Computed values

| Crystal | Space group | Case | Theory | Remark | Result |
|---|---|---|---|---|---|
| BaMoNiO6Sr | F-43m | - | r²SCAN+rVV10 | doubtful: the cell and its end members may not have kept one structure | energy of mixing from Ba2NiMoO6 and Sr2NiMoO6 in the Fm-3m structure 7.248 meV/atom |
| Ba6RhPd2Au | R3 | neutral N interstitial, 30-atom cell, from the pure elements | PET-OMAD-S (machine-learned potential) | - | formation energy -0.75 eV |